Computed values

Calculations on a two-atom system of uncharged P and Ti in free space (lowest electronic state found, relative to the separate atoms) with scalar-relativistic LDA (remark: not checked against measurements) yield an interaction energy (1 Å apart) of 66.11 eV, an interaction energy (1.1 Å apart) of 40.15 eV, an interaction energy (1.2 Å apart) of 24.45 eV, an interaction energy (1.3 Å apart) of 14.76 eV, an interaction energy (1.4 Å apart) of 8.048 eV and an interaction energy (1.5 Å apart) of 3.228 eV.
With r2SCAN+rVV10, we obtain for Pca21-phase HfO₂ doped with 12.5% Al and 6.25% Ge (cation-site basis) and containing 3.12% compensating O vacancies (O-site basis) (stress-free, one quasi-random Hf26Al4Ge2O62 cell) (remark: not checked against measurements; the polar phase is strongly distorted) a calculated band gap (counting any defect levels) of 4.20 eV.
With HSE06 (relaxed in HSE06), we obtain for F on O's site in amorphous InGaZnO4 of low density (5.24 g/cm³) (at an O site originally bonded to Ga at 1.84 Å, Ga at 1.84 Å, Zn at 2.04 Å, Fermi level at the conduction band minimum, against ½F2 and ½O2) (remark: a learned potential made the glass; not checked against measurements; one site in one model; the ion has left its site, so it's more like an interstitial near a neutral vacancy) a formation energy (charge -1) of 0.52 eV.
Calculations on the coincidence interface of Al3Sc(111) with N-terminated wurtzite AlN(000-1) (matched at 4:13 surface cells, rotated by 13.9°, AlN strained by 3.2% and 3.2%) with DFT-r2SCAN (remark: an idealized interface; a lower structure may exist) yield a shortest Al-Al distance across the interface of 2.93 Å, a shortest Al-N distance across the interface of 1.93 Å, a shortest Sc-Al distance across the interface of 3.04 Å and a shortest Sc-N distance across the interface of 2.09 Å.
With r2SCAN+rVV10, we obtain for an unsupported 5-cation-layer HfO₂ (101) slab cleaved from the centrosymmetric orthorhombic Pbcn phase (indexed on a 4.9 × 5.7 × 5.2 Å cell, bare) (remark: not checked against measurements; the k-mesh can miss a band edge) an electron affinity (from the bulk band edge, mean of both faces) of 1.36 eV.
With RPBE, we obtain for an individual Ru adatom on Co(0001) in the presence of 0.25 ML of coadsorbed N (remark: the added element's arrangement is assumed) a distance to the nearest N atom (at its lowest site) of 1.91 Å, a height above the clean surface's outermost atom (at its lowest site) of 0.92 Å, a Bader charge (at its lowest site) of 0.58 e and a magnitude of its Hirshfeld spin moment (at its lowest site) of 0.80 μB.
Calculations on hexagonal LaZn₅ (P6/mmm, no. 191) (r2SCAN structure) with r2SCAN + Boltzmann transport with a constant relaxation time (remark: this method missed its lab check on Hall coefficients for a constant mean free path) yield an ordinary weak-field Hall coefficient at 295 K (negative if electron-like) (field along a) of 3.81 ×10⁻¹⁰ m³/C, an ordinary weak-field Hall coefficient at 295 K (negative if electron-like) (field along c) of 8.63 ×10⁻¹⁰ m³/C and an ordinary weak-field Hall coefficient at 295 K (negative if electron-like) (averaged over directions) of 5.41 ×10⁻¹⁰ m³/C.
Calculations on the reaction MoCp(CO)2(NO)* → Mo(CO)2(NO)* + (Cp)* on Mo(321) precovered with 1.8 (Cp) per nm² (1.67 nm² cell) with rev-vdW-DF2 (remark: this method missed its lab check on clean surfaces' barriers; the barrier may be far too high, as the path may not begin at the reactant's lowest pose; the clean surface's value is doubtful) yield an energy of the transition state less that on the clean surface, both relative to the gas of 0.88 eV.
With r2SCAN with semicore states, we obtain for a Ga atom (bonded to 4 O at 1.82 to 1.88 Å) (the higher in coupling of 2 such) in amorphous In-Ga-Zn-O (In:Ga:Zn = 2:2:1) (defect-free, quenched sample 8) (remark: such values missed their lab check; a learned potential made the glass) a quadrupole coupling C_Q of ⁷¹Ga of 20.0 MHz.
Calculations on the aqueous cleavage of the Si-Si bond of Si(OH)F-Si on an edge of a ten-atom cage cut from silicon and capped with H, as on a (100) face (a cluster model of silicon) by OH⁻ (3 further explicit waters, etchant at 1 mol/L, associative path) with ωB97M-V/SMD//B3LYP-D4 (remark: this method missed its lab check) yield a Gibbs energy of the reactant complex relative to the separated reactants (25 °C) of -31.1 kJ/mol, a Gibbs energy of the first transition state relative to the separated reactants (Si-O forms and H transfer, 25 °C) of 28.1 kJ/mol, a Gibbs energy of the first intermediate relative to the separated reactants (adduct, 25 °C) of -36.0 kJ/mol, a Gibbs energy of the second transition state relative to the separated reactants (Si-Si breaks, 25 °C) of -28.6 kJ/mol, a Gibbs energy of the second intermediate relative to the separated reactants (with the bond broken and a new group on the center, 25 °C) of -46.0 kJ/mol and a Gibbs energy of the third transition state relative to the separated reactants (H transfer, 25 °C) of -30.3 kJ/mol.
With PBE0-D3(BJ)//ωB97X-D3(BJ), we obtain for SiHCl₃ + Si₂H₆ → SiH₂Cl₂ + SiH₃SiH₂Cl (gas-phase ligand exchange) (remark: not checked against measurements) a reaction enthalpy at 298 K of 8.8 kJ/mol.
With DFT-r2SCAN, we obtain for Mg-Zr co-doped wurtzite GaN with 25% Mg and 25% Zr on the cation sites (stress-free, one quasi-random Ga24Mg12Zr12N48 cell, uniform polarization reversal through the layered hexagonal structure) (remark: not checked against measurements) a switching barrier of 129.8 meV per formula unit, an energy of the reversed state relative to the start, with the dopants left in place of 0.1 meV per formula unit and a spontaneous polarization (half the charge switched along c) of 106.8 μC/cm².